Computed values

reaction Co(tmeda)Cl2* → CoCl2* + tmeda* on Co/Si-terminated CoSi2(110), tmeda: tetramethylethylenediamine / rev-vdW-DF2 (remark: this method missed its lab check; the path may rise further; only an estimate, as no saddle converged) / E_a from the adsorbed reactant: 0.72 eV / energy of the activated complex relative to the reactant in the gas phase: -1.73 eV
N2O* → NO* + N* on Ru(0001) at a DMPD precoverage of 1.3 nm⁻², 1.59 nm² cell, dmpd: 2,4-dimethylpentadienyl / RPBE//rev-vdW-DF2 / E_a from the adsorbed reactant: 0.14 eV / reverse activation barrier from the separately adsorbed products: 2.31 eV / energy of the activated complex relative to the reactant in the gas phase: -0.27 eV